Computed values

crystal & system & theory & remark & energy difference ΔE relative to the polar phase [meV per 4-atom cell] \\
\hline
SnS-structured monolayer GeS & in a form with the cell's two metals shifted opposite ways, on the polar form's lattice & DFT-PBEsol & not checked against measurements & 92.11 \\
an SnS-type monolayer of GeSe & at +2% biaxial strain, in a form with no polar shift, on the polar form's lattice & r2SCAN+rVV10 & not checked against measurements & 651.11 \\